Compound, System, Functional, Remark, Em (hop into adjacent Zr vacancy) [eV], "Q − Q_self for the vacancy hop, with Zr as the self-diffusing atom (barrier difference less binding) [eV]"
In atom occupying an Zr site in amorphous ZrB2, avg. over sites, RPBE on r2SCAN geometries, not checked against measurements; a learned potential made the glass; some hops end in hardly any well; only 2 sites gave a value; sites were chosen for an easy hop of the host's atom, 0.40, -1.24